First-principles data

Compound  Case  Functional  Remark  Result
a-InGaZnO$_{4}$ model prepared by cooling at 3 K/ps  hydroxyl's O at interstitial H (charge +1)  LAK ΔSCF on r2SCAN geometries  a learned potential made the glass; some sites include a lasting rearrangement of the glass  scatter (1σ) of the core-level O 1s binding-energy shift (over 26 sites) 0.29 eV
amorphous InGaZnO_x (In/Ga/Zn molar ratio 4/2/3)  hydroxyl's O at an O vacancy holding two H (charge +2)  HSE06 ΔSCF on r2SCAN geometries  a learned potential made the glass  scatter (1σ) of the core-level O 1s binding-energy shift (over 6 sites) 0.33 eV
amorphous In-Zn oxide (In:Zn = 1:1)  hydroxyl's O at interstitial H (charge -1; with two electrons trapped on metals)  HSE06 ΔSCF on r2SCAN geometries  a learned potential made the glass; most sites may ionize in a larger cell; some sites aren't minima in HSE06; most sites include a lasting rearrangement of the glass; most sites are probably less stable than at charge +1  scatter (1σ) of the core-level O 1s binding-energy shift (over 16 sites) 0.51 eV
amorphous InGaZnO_x (In/Ga/Zn molar ratio 2/3/1)  O atom (of those within 4 Å) whose 1s level changes most at an O vacancy holding one H (charge -1; with two electrons trapped on metals)  r2SCAN ΔSCF  not checked against measurements; a learned potential made the glass; most sites may ionize in a larger cell; some sites include a lasting rearrangement of the glass; most sites are probably less stable than at charge +1  scatter (1σ) of the core-level O 1s binding-energy shift (over 6 sites) 0.51 eV
amorphous InGaZnO_x (In/Ga/Zn molar ratio 3/1/2)  hydroxyl's O at interstitial H (charge -1; with two electrons trapped on metals)  LAK ΔSCF on r2SCAN geometries  a learned potential made the glass; most sites may ionize in a larger cell; some sites aren't minima in HSE06; some sites include a lasting rearrangement of the glass; most sites are probably less stable than at charge +1  scatter (1σ) of the core-level O 1s binding-energy shift (over 20 sites) 0.51 eV
amorphous InGaZnO_x (In/Ga/Zn molar ratio 3/2/1)  hydroxyl's O at interstitial H (charge -1; with two electrons trapped on metals)  LAK ΔSCF on r2SCAN geometries  a learned potential made the glass; some sites may ionize in a larger cell; some sites include a lasting rearrangement of the glass; most sites are probably less stable than at charge +1  scatter (1σ) of the core-level O 1s binding-energy shift (over 8 sites) 0.30 eV
amorphous InGaZnO_x (In/Ga/Zn molar ratio 1/4/1)  hydroxyl's O at interstitial H (charge -1; with two electrons trapped on metals)  HSE06 ΔSCF on r2SCAN geometries  a learned potential made the glass; some sites may ionize in a larger cell; some sites include a lasting rearrangement of the glass; most sites are probably less stable than at charge +1  scatter (1σ) of the core-level O 1s binding-energy shift (over 8 sites) 0.53 eV
amorphous In-Ga-Zn oxide (In:Ga:Zn = 2:1:3)  O atom (of those within 4 Å) whose 1s level changes most at an O vacancy holding one H (charge +1)  r2SCAN ΔSCF  not checked against measurements; a learned potential made the glass  scatter (1σ) of the core-level O 1s binding-energy shift (over 6 sites) 0.50 eV
amorphous indium-zinc oxide (1:3 In:Zn)  hydroxyl's O at interstitial H (charge +1)  HSE06 ΔSCF on r2SCAN geometries  a learned potential made the glass; some sites include a lasting rearrangement of the glass  scatter (1σ) of the core-level O 1s binding-energy shift (over 15 sites) 0.34 eV
amorphous In2O3  hydroxyl's O at an O vacancy holding two H (charge +2)  r2SCAN ΔSCF  a learned potential made the glass  scatter (1σ) of the core-level O 1s binding-energy shift (over 4 sites) 0.44 eV
amorphous indium-zinc oxide (1:2 In:Zn)  O atom (of those within 4 Å) whose 1s level changes most at an O vacancy holding one H (charge +1)  LAK ΔSCF on r2SCAN geometries  not checked against measurements; a learned potential made the glass; some sites include a lasting rearrangement of the glass  scatter (1σ) of the core-level O 1s binding-energy shift (over 6 sites) 0.23 eV
amorphous gallium-zinc oxide (1:5 Ga:Zn)  O atom (of those within 4 Å) whose 1s level changes most at an O vacancy holding one H (charge -1; with two electrons trapped on metals)  HSE06 ΔSCF on r2SCAN geometries  not checked against measurements; a learned potential made the glass; some sites may ionize in a larger cell; most sites are probably less stable than at charge +1  scatter (1σ) of the core-level O 1s binding-energy shift (over 6 sites) 0.41 eV
amorphous InGaZnO_x (In/Ga/Zn molar ratio 1/2/1)  hydroxyl's O at interstitial H (charge +1)  r2SCAN ΔSCF  a learned potential made the glass; some sites include a lasting rearrangement of the glass  scatter (1σ) of the core-level O 1s binding-energy shift (over 15 sites) 0.46 eV
amorphous InGaZnO_x (In/Ga/Zn molar ratio 1/3/6)  O atom (of those within 4 Å) whose 1s level changes most at an O vacancy (charge +2)  LAK ΔSCF on r2SCAN geometries  not checked against measurements; a learned potential made the glass; some sites aren't minima in HSE06; some sites include a lasting rearrangement of the glass  scatter (1σ) of the core-level O 1s binding-energy shift (over 17 sites) 0.48 eV
amorphous InGaZnO_x (In/Ga/Zn molar ratio 10/1/1)  hydroxyl's O at interstitial H (charge -1; with two electrons trapped on metals)  LAK ΔSCF on r2SCAN geometries  a learned potential made the glass; most sites may ionize in a larger cell; some sites aren't minima in HSE06; most sites include a lasting rearrangement of the glass; most sites are probably less stable than at charge +1  scatter (1σ) of the core-level O 1s binding-energy shift (over 17 sites) 0.49 eV
amorphous InGaZnO_x (In/Ga/Zn molar ratio 2/1/1)  O atom (of those within 4 Å) whose 1s level changes most at an O vacancy (charge +2)  HSE06 ΔSCF on r2SCAN geometries  not checked against measurements; a learned potential made the glass; some sites aren't minima in HSE06; some sites include a lasting rearrangement of the glass  scatter (1σ) of the core-level O 1s binding-energy shift (over 26 sites) 0.42 eV
amorphous In-Ga oxide (In:Ga = 2:1)  O atom (of those within 4 Å) whose 1s level changes most at an O vacancy (charge +2)  LAK ΔSCF on r2SCAN geometries  not checked against measurements; a learned potential made the glass; some sites aren't minima in HSE06; some sites include a lasting rearrangement of the glass  scatter (1σ) of the core-level O 1s binding-energy shift (over 7 sites) 0.38 eV
amorphous In-Ga-Zn oxide (In:Ga:Zn = 1:1:4)  O atom (of those within 4 Å) whose 1s level changes most at an O vacancy (charge +2)  r2SCAN ΔSCF  not checked against measurements; a learned potential made the glass; some sites include a lasting rearrangement of the glass  scatter (1σ) of the core-level O 1s binding-energy shift (over 16 sites) 0.45 eV
amorphous Ga-Zn oxide (Ga:Zn = 1:2)  hydroxyl's O at interstitial H (charge +1)  r2SCAN ΔSCF  a learned potential made the glass; most sites include a lasting rearrangement of the glass  scatter (1σ) of the core-level O 1s binding-energy shift (over 8 sites) 0.56 eV
amorphous InGaZnO_x (In/Ga/Zn molar ratio 4/1/1)  O atom (of those within 4 Å) whose 1s level changes most at an O vacancy holding one H (charge +1)  LAK ΔSCF on r2SCAN geometries  not checked against measurements; a learned potential made the glass; some sites include a lasting rearrangement of the glass  scatter (1σ) of the core-level O 1s binding-energy shift (over 12 sites) 0.32 eV
amorphous gallium-zinc oxide (2:1 Ga:Zn)  hydroxyl's O at interstitial H (charge +1)  r2SCAN ΔSCF  a learned potential made the glass; some sites include a lasting rearrangement of the glass  scatter (1σ) of the core-level O 1s binding-energy shift (over 6 sites) 0.34 eV
amorphous gallium-zinc oxide (5:1 Ga:Zn)  O atom (of those within 4 Å) whose 1s level changes most at an O vacancy holding one H (charge +1)  LAK ΔSCF on r2SCAN geometries  not checked against measurements; a learned potential made the glass; some sites include a lasting rearrangement of the glass  scatter (1σ) of the core-level O 1s binding-energy shift (over 6 sites) 0.68 eV
amorphous In-Ga oxide (In:Ga = 1:1)  hydroxyl's O at interstitial H (charge +1)  r2SCAN ΔSCF  a learned potential made the glass; some sites include a lasting rearrangement of the glass  scatter (1σ) of the core-level O 1s binding-energy shift (over 16 sites) 0.39 eV
amorphous InGaZnO_x (In/Ga/Zn molar ratio 5/1/3)  hydroxyl's O at interstitial H (charge -1; with two electrons trapped on metals)  HSE06 ΔSCF on r2SCAN geometries  a learned potential made the glass; most sites may ionize in a larger cell; some sites aren't minima in HSE06; most sites include a lasting rearrangement of the glass; most sites are probably less stable than at charge +1  scatter (1σ) of the core-level O 1s binding-energy shift (over 16 sites) 0.54 eV